First-principles data

| Crystal | Space group | System | Theory | Remark | Result |
|---|---|---|---|---|---|
| cubic Ag<sub>3</sub>TlZrS<sub>4</sub> | P-43m | (001) biaxial strain, ε<sub>∥</sub> = +1%, ε<sub>⊥</sub> = 0 | LAK | - | computed band gap 2.27 eV |
| cubic Li<sub>4</sub>HF<sub>3</sub> | Pm-3m | under uniaxial strain of +1.5% in the [111] direction | HLE17 | doubtful: the differences between the cells may be largely numerical noise or rounding | average electron effective mass 0.82 mₑ |
| trigonal TaSn<sub>3</sub>S<sub>2</sub>Se<sub>6</sub> | P3m1 | at 1.5 GPa | r²SCAN+D3(BJ) | - | V/N 23.4 Å3/atom |
| cubic Ba<sub>2</sub>FePbO<sub>6</sub> | Fm-3m | - | PET-OMat-S (machine-learned potential) | not the ground state | V/N 14.7 Å3/atom |
| orthorhombic TaW<sub>3</sub>S<sub>4</sub>Se<sub>4</sub> | Imm2 | (010) biaxial strain, ε<sub>∥</sub> = -2.4%, ε<sub>⊥</sub> = 0 | HSE06+D3(BJ) | - | electronic DOS in a window of about ±0.4 eV centered on the Fermi energy 0.217 states/eV per atom; energy relative to the unstrained structure 20.45 meV atom⁻¹; average in-plane stress (tensile positive) -7.622 GPa |
| PuMg2 | Fd-3m | - | DFT-r2SCAN | - | formation energy per atom 0.00 eV atom⁻¹ |
| monoclinic Mg<sub>2</sub>PbZnTe<sub>4</sub> | Pm | same cell size and shape as Mg<sub>2</sub>HgZnTe<sub>4</sub> | DFT-HSE06 | - | computed band gap 0.93 eV |
| monoclinic FePt<sub>2</sub>Ni<sub>8</sub> | C2/m | - | EAM (force field) | - | G<sub>Hill</sub> 68.15 GPa; VRH-averaged elastic modulus E 182.3 GPa; ν (Hill average) 0.338; polycrystalline P-wave velocity 4.776 km/s; polycrystalline shear wave velocity 2.364 km/s; Debye temperature derived from elastic moduli 351.7 K |
| monoclinic InGaS<sub>2</sub>Se | Cm | - | HSE12 | - | computed lowest direct bandgap 1.778 eV |
| tetragonal Ti<sub>2</sub>Rh<sub>4</sub>Ni<sub>2</sub>B | I4/mmm | - | DFT (LDA) | doubtful: it includes the strain energy of another functional's geometry | formation energy per atom -0.65 eV atom⁻¹ |
| tetragonal V<sub>4</sub>Co<sub>4</sub>Zn<sub>3</sub>Cu | I4mm | - | SevenNet-0 (machine-learned potential) | - | formation energy per atom -0.12 eV atom⁻¹ |
| cubic ordered Sr<sub>0.25</sub>Ca<sub>0.75</sub>Po | Pm-3m | (110) plane strained biaxially by +1% | DFT-HSE06 | - | E<sub>onset</sub> (α = 10 μm⁻¹) 3.180 eV; 589 nm reflectivity 22.57 %; index of refraction n for 589 nm light 2.810; extinction coefficient κ (λ = 589 nm) 0.006; index of refraction n for 193 nm light 1.923; extinction coefficient κ (λ = 193 nm) 2.233 |
| Li2ReI6 | P-31m | - | rVV10 | not the ground state; doubtful | average electron effective mass 0.87 mₑ |
| monoclinic ordered Ga<sub>0.8</sub>Al<sub>0.2</sub>Sb | Cm | - | DFT-PBEsol | doubtful: it relaxed to a cell whose proportions differ from the given one's by over 8% | G<sub>Hill</sub> 30.55 GPa; VRH-averaged elastic modulus E 76.67 GPa; elastic stiffness constant C<sub>11</sub> 98.06 GPa; elastic stiffness constant C<sub>12</sub> 31.96 GPa; elastic stiffness constant C<sub>13</sub> 26.19 GPa |
| tetragonal MgNi<sub>2</sub>Si<sub>3</sub> | I4/mmm | - | DFT-r2SCAN | - | electronic DOS in a window of about ±0.4 eV centered on the Fermi energy 0.459 states/eV per atom |
| orthorhombic CoFe<sub>7</sub>B<sub>4</sub> | Amm2 | - | PET-OMat-S (machine-learned potential) | - | G<sub>Hill</sub> 123.7 GPa; VRH-averaged elastic modulus E 315.1 GPa; ν (Hill average) 0.274; polycrystalline P-wave velocity 7.232 km/s; polycrystalline shear wave velocity 4.036 km/s; Debye temperature derived from elastic moduli 643.5 K |